{"compound": "As2Ga7P2Sb3", "space_group": "Cm", "system": "selenium atom occupying an antimony lattice site (Se_Sb) (site 1 of 3), substituted fraction x = 1/9", "method": "HSE", "remark": "doubtful: it includes the strain energy of another functional's geometry", "substitutional energy [eV]": -0.09}
{"compound": "Ir3Mg2Zr", "space_group": "P2/m", "system": "hafnium atom occupying a zirconium lattice site (Hf_Zr), substituted fraction x = 1/8", "method": "r2SCAN+SOC", "remark": "doubtful: it includes the strain energy of another functional's geometry", "substitutional energy [eV]": -0.31}
{"compound": "P3Sr2Zn2", "space_group": "P-1", "system": "tin atom occupying a phosphorus lattice site (Sn_P) (4-fold site), substituted fraction x = 1/12", "method": "MACE-MPA-0+D3(BJ) (machine-learned potential)", "substitutional energy [eV]": 1.82}
{"compound": "Ag2BInSe4", "space_group": "I-4", "system": "titanium atom occupying an indium lattice site (Ti_In), substituted fraction x = 1/4", "method": "HSE", "substitutional energy [eV]": -1.22}
{"compound": "HfSe3TeTi", "space_group": "P3m1", "system": "antimony atom occupying a tellurium lattice site (Sb_Te), substituted fraction x = 1/4", "method": "r2SCAN+SOC", "remark": "doubtful: it includes the strain energy of another functional's geometry", "substitutional energy [eV]": 1.34}
{"compound": "Al2Ca3O6", "space_group": "I4/mmm", "system": "phosphorus atom occupying an oxygen lattice site (P_O) (next to 1 Al), substituted fraction x = 1/30", "method": "LDA", "remark": "doubtful: it includes the strain energy of another functional's geometry", "substitutional energy [eV]": 7.91}
{"compound": "AsGa4In2P5", "space_group": "P3m1", "system": "silicon atom occupying a gallium lattice site (Si_Ga) (site 2 of 4), substituted fraction x = 1/16", "method": "r²SCAN", "remark": "doubtful", "substitutional energy [eV]": 1.65}
{"compound": "CaGeO3 wollastonite", "space_group": "P-1", "system": "Pb substituting for Ge (site 3 of 3), 1 in 6", "method": "GGA-PBEsol", "substitutional energy [eV]": 3.51}